First-principles data

SiCl4 adsorbed on OH-terminated 4H-SiC(0001), with one OH on each top Si atom (undissociated, 1.02 molecules/nm²) was studied in CCSD(T)-corrected RPA+rSE//r2SCAN+rVV10 (remark: not checked against measurements; an idealized termination), where its adsorption energy (negative if bound) equals -0.31 eV.
Within vdW-DF2, GeH2 adsorbed on bare Cu(111) (coverage 1.14 per nm², intact) (remark: the same calculation in r2SCAN+rVV10 missed its lab check; at best metastable, as a reacted form is lower in r2SCAN+rVV10) is found to have an adsorption energy (negative if bound) of -1.60 eV.
Within r2SCAN+rVV10//rev-vdW-DF2, IrF6 adsorbed on Ir(111) already carrying 5.8 NH adsorbates per square nanometre (surface cell area 1.03 nm²) (remark: the same calculation in rev-vdW-DF2 missed its lab check on clean surfaces; the layer rearranges into a higher form than its reference, and a lower one may exist) is found to have an adsorption energy (negative if bound) of -3.94 eV and a change in adsorption energy from the clean surface (positive if weaker) of -1.03 eV.
Within rev-vdW-DF2, adsorption structure of ZrCl4 on unterminated cubic TaN(100), distorted (undissociated, 0.65 molecules/nm²) (remark: the same calculation in r2SCAN+rVV10 missed its lab check; the thin slab distorts; the surface is metastable, as it has a lower form) is found to have an adsorption energy (negative if bound) of -4.08 eV.
WF6/α-MoO3(010) (clean surface) (undissociated, 0.77 molecules/nm²) was studied in HSE06-D3//r2SCAN+rVV10 (remark: not checked against measurements), where its adsorption energy (negative if bound) equals -0.37 eV.
Within RPBE-D3//r2SCAN+rVV10, NMe3 adsorbed on Si(100)-(2×1), with one Cl on each dimer atom (undissociated, 0.85 molecules/nm²) (remark: not checked against measurements) is found to have an adsorption energy (negative if bound) of -0.26 eV.
CH3CH(CH3)CH(CH3)CH3 adsorbed on the Ru(10-11) surface was studied in r2SCAN+rVV10//rev-vdW-DF2 (remark: the same calculation in rev-vdW-DF2 missed its lab check), where its adsorption energy (negative if bound) equals -0.97 eV and its formation energy (against CH4(g) and H2(g)) equals 2.62 eV.
Within r2SCAN+rVV10, CF2 adsorbed on amorphous SiO2 with 4.1 OH per nm² (coverage 0.69 per nm², intact) (remark: this method missed its lab check; one small patch, and a learned potential made the glass; the surface is metastable, as it has a lower form; at best metastable, as a reacted form is lower in r2SCAN+rVV10) is found to have an adsorption energy (negative if bound) of -0.56 eV.
AlF2I on Al/Co-terminated CoAl(110) was studied in rev-vdW-DF2 (remark: this method missed its lab check; a pose with a barely broken bond is lower; some starts fell apart, so it may be short-lived), where its adsorption energy (negative if bound) equals -1.91 eV and its formation energy (against Al(s), HF(g), HI(g) and H2(g)) equals -5.29 eV.
Within rev-vdW-DF2//r2SCAN+rVV10, H/monolayer MoS2 (freestanding) (0.72/nm² coverage) (remark: not checked against measurements) is found to have an adsorption energy (negative if bound) of -0.79 eV and an adsorption energy (against half a free H2 molecule) of 1.64 eV.
Within r2SCAN+rVV10, HBr on chlorinated rutile TiO2(110) (2.6 terminal Cl and 2.6 bridging Cl per nm²) (undissociated, 0.87 molecules/nm²) (remark: not checked against measurements; depends on the slab's thickness; at best metastable, as a reacted form is lower in r2SCAN+rVV10) is found to have an adsorption energy (negative if bound) of -0.57 eV.
C2H4 at the β-Si3N4(0001) surface with F and NH densities of 6.0 and 6.0 per nm² (undissociated, 0.67 molecules/nm²) was studied in rev-vdW-DF2//r2SCAN+rVV10 (remark: not checked against measurements), where its adsorption energy (negative if bound) equals -0.24 eV.
GaEt3 adsorbed on bare NiAl(110) (undissociated, 1.08 molecules/nm²) was studied in r2SCAN+rVV10 (remark: this method missed its lab check; at best metastable, as a reacted form is lower in r2SCAN+rVV10), where its adsorption energy (negative if bound) equals -1.01 eV.
Within RPBE//rev-vdW-DF2, a C2H2 surface species on ScSi(010) with Sc and Si in the topmost layer (axis lengths c < a < b) (remark: the same calculation in rev-vdW-DF2 missed its lab check; the program warned about an electronic state) is found to have an adsorption energy (negative if bound) of -1.40 eV and a formation energy (against CH4(g) and H2(g)) of 3.14 eV.
Within HSE06-D3//r2SCAN+rVV10, adsorbed GaCl3 on unpassivated Ge(100) with a p(2×2) buckled-dimer reconstruction (undissociated, 0.78 molecules/nm²) (remark: the same calculation in r2SCAN+rVV10 missed its lab check; counts from the monomer, though the vapour can be largely dimers) is found to have an adsorption energy (negative if bound) of -2.34 eV.
Within r2SCAN+rVV10//rev-vdW-DF2, SiFI3 on Si/Ti-terminated Ti5Si3(0001) (remark: the same calculation in rev-vdW-DF2 missed its lab check; run without spin, with rev-vdW-DF2's change with spin added; some starts fell apart, so it may be short-lived) is found to have an adsorption energy (negative if bound) of -1.78 eV and a formation energy (against HF(g), SiH4(g), HI(g) and H2(g)) of -5.10 eV.
Within r2SCAN+rVV10//rev-vdW-DF2, cyclo[CH(SiI3)CHCHCHCH] adsorbed on Ni/Si-terminated NiSi(010) (axes b < a < c) (remark: the same calculation in rev-vdW-DF2 missed its lab check) is found to have an adsorption energy (negative if bound) of -2.98 eV and a formation energy (against HI(g), SiH4(g), CH4(g) and H2(g)) of 1.51 eV.
surface-bound Al(CH3CH(CH2)CH3)F2 on IrAl (110), Al/Ir-terminated was studied in rev-vdW-DF2 (remark: this method missed its lab check), where its adsorption energy (negative if bound) equals -2.21 eV and its formation energy (against Al(s), CH4(g), HF(g) and H2(g)) equals -2.33 eV.
Within r2SCAN+rVV10, WO2Cl2 on hydroxylated α-Al2O3(0001) with 15.3 bridging OH per nm² (undissociated, 0.73 molecules/nm²) (remark: not checked against measurements; a bond of the surface opens) is found to have an adsorption energy (negative if bound) of -1.22 eV.
Within rev-vdW-DF2, H2O on Mo/N-terminated β-Mo2N(001) (remark: this method missed its lab check) is found to have an adsorption energy (negative if bound) of -0.82 eV.
Within r2SCAN+rVV10, SiH2Cl2 on the Ti-ended clean TiN(111) slab (undissociated, 1.08 molecules/nm²) (remark: this method missed its lab check; the slab's magnetism is unchecked; the slab's magnetism is probably much exaggerated; at best metastable, as a reacted form is lower in r2SCAN+rVV10) is found to have an adsorption energy (negative if bound) of -3.17 eV.
Within rev-vdW-DF2, HCHO* on Si-terminated C54-TiSi2(111) (remark: this method missed its lab check) is found to have an adsorption energy (negative if bound) of -1.54 eV and a formation energy (against CH4(g), H2O(g) and H2(g)) of 0.79 eV.
Within RPBE//rev-vdW-DF2, SiI3CH3 adsorbed on the Si-terminated (112) surface of tetragonal WSi2 (remark: the same calculation in rev-vdW-DF2 missed its lab check) is found to have an adsorption energy (negative if bound) of 0.32 eV and a formation energy (against CH4(g), SiH4(g), HI(g) and H2(g)) of -1.27 eV.
CO adsorbed on bare monoclinic HfO2(001) (coverage 0.95 per nm², intact) was studied in ωB97M-V//r2SCAN+rVV10 (remark: the surface is metastable, as it has a lower form; a bond of the surface opens), where its adsorption energy (negative if bound) equals -1.12 eV.